First-principles data

Within PBEsol, the ordered GaP0.4Sb0.6 (100) surface (space group Imm2) (6.2 Å film) is found to have a surface energy γ of 0.7 J/m^2.
Y2Pt6P (space group R-3m) was studied in PBEsol, where its volume equals 17 Å3/atom.
Within MS1, the (110) surface of NbMo2Pt (space group Ama2) (10.2 Å film) is found to have a DOS near E_F (about ±0.2 eV) of 0.922 states/eV per atom.
Within r2SCAN+rVV10, ordered Ba0.5Sr0.5Bi2O6 (space group C2/m) (remark: doubtful: it includes the strain energy of another functional's geometry) is found to have an energy of mixing ΔE_mix (reference states: SrBi2O6 and BaBi2O6, both in space group P-31m) of 6.359 meV per atom.
TaNb5W2 (space group I4/mmm) was studied in HISS, where its DOS near E_F (about ±0.2 eV) equals 0.921 states/eV per atom.
the ordered Mg0.6Zn0.4 (100) surface (space group Immm) (8.8 Å film) was studied in MS0, where its vacuum work function equals 4.0 eV.
A freestanding sheet of HfNb2Se6 (space group C2/m) (1 layer) was studied in r2SCAN+SOC, where its vacuum work function equals 5.3 eV.
Within PBEsol, the Sc2PtSn (010) surface (space group P2_1/m) (4.4 Å film) is found to have an E_vac − E_VBM of 3.5 eV.
Mg5GaSn (space group P4/mmm) was studied in AM05 (remark: doubtful), where its DOS near E_F (about ±0.4 eV) equals 0.288 states/eV per atom.
Zinc replacing platinum (Zn(Pt)) (next to 4 Fe and 8 Pd) in Fe3Pt2Pd3 (space group P-4m2) (25% Zn) was studied in SCAN, where its DOS near E_F (about ±0.4 eV) equals 0.647 states/eV per atom, its spin polarization near the Fermi level equals -55.47 %, its net spin magnetic moment per cell equals 21.6 μ_B and its max. atomic spin moment m_s equals 3.251 μ_B.
Within PBEsol, ordered Mg0.5Hg0.5S (space group Cm) is found to have a minimum nearest-neighbour distance of 2.390 Å.
Within LDA, tellurium replacing hafnium (Te(Hf)) in scheelite HfGeO4 (1 in 4) is found to have a calculated largest spacing between adjacent energy levels near the Fermi level of 3.357 eV and a calculated HOMO-LUMO energy gap ΔE_HL of 3.357 eV.
the RuCo2Ni2 (100) surface (space group C2/m) (7.2 Å film) was studied in optPBE-vdW (remark: doubtful: it includes the strain energy of another functional's geometry), where its surface energy γ equals 2.4 J/m^2.
Within HSE06, a neutral chlorine-site vacancy (V(Cl)) in cubic Cs2AgFeCl6 (40-atom cell) (remark: not the ground state) is found to have a net spin magnetic moment per cell of 19 μ_B.
Within PBEsol, La2Fe2CoPtB4 (space group C222) (remark: doubtful: it relaxed to a cell whose proportions differ from the given one's by over 8%) is found to have a calculated band gap E_g of 0.0 eV.
A neutral Pt-on-Hf antisite (site 2 of 2) in Hf2Pt3Ni3 (space group P63/mmc) (48-atom cell) was studied in PBEsol, where its DOS near E_F (about ±0.4 eV) equals 0.709 states/eV per atom.
Within HSEsol, MgCrO3 (space group R-3) is found to have a magnetization M of 0.4 Bohr magnetons per atom.
Within r²SCAN, a neutral oxygen-site vacancy (V(O)) (next to 6 Zn) in ordered Mg0.25Zn0.75O (space group P2_1/m) (32-atom cell, from the pure elements) is found to have a defect formation enthalpy ΔH_f of 4.7 eV.
Within r²SCAN, ordered Ba1.5Sr0.5NiH4 (space group Amm2) is found to have an energy of mixing ΔE_mix (reference states: Sr2NiH4 and Ba2NiH4, both in space group I4/mmm) of 5.816 meV per atom.
Within r2SCAN+D3(BJ), a freestanding sheet of InSe3 (space group P1) (2 layers) is found to have an energy of cleavage of 0.3 J/m^2.
Sn2OFBr (space group Cmme) was studied in r2SCAN+D3(BJ)-ATM, where its electron band mass equals 0.33 m0.
Within PBEsol, the Eu2PBr (10-10) surface (space group R-3m) (6.1 Å film) is found to have a calculated band gap E_g of 0.0 eV.
Within PBEsol, ordered MgSn0.5Si0.5As2 (space group I-4) is found to have a volume of 25 Å3/atom.
Within r²SCAN, Pt substituting for Cu in CoNiCuAl2 (space group P3m1) (1 in 6) is found to have a DOS near E_F (about ±0.4 eV) of 0.595 states/eV per atom.
the ZnP2 (010) surface (space group Pna2_1) (7.6 Å film) was studied in HISS (remark: doubtful: it includes the strain energy of another functional's geometry), where its surface energy γ equals 1.4 J/m^2.
Within SG4, the GeC (11-20) surface (space group P-6m2) (4.8 Å film) (remark: doubtful: it includes the strain energy of another functional's geometry) is found to have a surface energy γ of 1.9 J/m^2.
The (10-10) surface of Be2Re (space group P63/mmc) (3.8 Å film) was studied in HISS (remark: doubtful: it includes the strain energy of another functional's geometry), where its surface energy γ equals 4.1 J/m^2.
Yttrium replacing tin (Y(Sn)) in cubic BaSnO3 (space group Pm-3m) (1 in 8) was studied in B3LYP (remark: doubtful: the moment doesn't fit the electron count, so bands are partly filled on this k-mesh), where its calculated largest spacing between adjacent energy levels near the Fermi level equals 3.104 eV, its calculated HOMO-LUMO energy gap ΔE_HL equals 0.000 eV, its net spin magnetic moment per cell equals 0.502 μ_B and its max. atomic spin moment m_s equals 0.052 μ_B. Experimentally, undoped BaSnO3 (perovskite, Pm-3m) has a band gap of 3.0 eV (approximate).
Within HSE06, the (100) surface of RhCo8 (space group I4/mmm) (14.9 Å film) is found to have a calculated band gap E_g of 0.0 eV.
Indium replacing zirconium (In(Zr)) in ferroelectric orthorhombic ZrO2 (1 in 8) was studied in HSE06 (remark: doubtful: it includes the strain energy of another functional's geometry), where its substitutional energy equals 8.8 eV.
Within PBEsol+DMFT, lead replacing antimony (Pb(Sb)) in PdSbF6 (space group Fm-3m) (1 in 4) is found to have a largest paramagnetic-state d-shell local moment at long times of 1.812 μ_B and a highest instantaneous on-site magnetic moment of the d electrons of 1.863 μ_B.
Within TASK, antimony replacing mercury (Sb(Hg)) in Ag2HgSiS4 (space group Pmn2_1) (1 in 4) is found to have a net spin magnetic moment per cell of 1 μ_B and a max. atomic spin moment m_s of 0.345 μ_B.